Calculated properties

Crystal; Space group; Method; Result
PS₂; C2; r²SCAN+D3(BJ); formation energy per atom -0.19 eV/atom
Co₆PdPt₃Ni₄; P1; EAM (force field); K0 195 GPa
SrCa2MoN4; Pmn21; HSE; volume per atom 17.4 Å3/atom
TiZnSn; P6₃/mmc; r²SCAN+D3(BJ)-ATM; formation energy per atom -0.14 eV/atom